compound	symmetry	case	theory	remark	result
Fr2GeP2	Ibam	neutral germanium-on-phosphorus antisite defect, periodic cell with 30 atoms	r2SCAN	-	total magnetic moment per cell 1 Bohr magnetons; maximum local spin moment 0.292 Bohr magnetons
GaAl3N3As	P3m1	-	PET-OMAD-S (machine-learned potential)	-	volume per atom 13.1 A^3/atom
As4La2MnPt3	P-4m2	neutral platinum vacancy (4-fold site), 30-atom supercell, referenced to the pure elements	HSE06	not the ground state; doubtful: it includes the strain energy of another functional's geometry	formation energy 1.55 eV
Ba3Pb5	Cmcm	-	HSE06	doubtful: it includes the strain energy of another functional's geometry	E_f -0.61 eV per atom
Cd2K2O4Sr	C2/m	(010) surface, t_film = 7.4 Å	r2SCAN+D3(BJ)-ATM	-	ionization potential 4.07 eV
AsClTe	P63mc	-	LDA	-	conduction-band effective mass 0.20 m_e
Mo4S4Se6W	Cm	2D sheet, 2 monolayers	N12	doubtful	electron affinity χ 4.13 eV
Sr2CaLaIr	P4/mmm	neutral Ir vacancy, 30-atom cell	r2SCAN+SOC	-	density of electronic states g(E) within roughly 0.4 eV on either side of the Fermi level 0.895 states/eV per atom
AlCo3Nb2	P63/mmc	(10-10) surface, t_film = 4.2 Å	r2SCAN	-	nearest-neighbor distance averaged over all atoms 2.418 angstrom; film thickness measured between the outermost atomic centers 2.924 angstrom; closest atom–atom distance 2.327 angstrom
AgAl4CoNi2	P4/mmm	neutral nickel-on-silver antisite defect, 32-atom supercell, referenced to the pure elements	r2SCAN+rVV10	-	formation energy -1.32 eV
Ge6Ir7Sc4	Im-3m	silicon-for-germanium substitution, 1 of 12 replaced	PBEsol	-	substitutional energy -0.63 eV
Ni3W4	Cm	-	PBEsol	-	density of electronic states g(E) within roughly 0.2 eV on either side of the Fermi level 0.896 states/eV per atom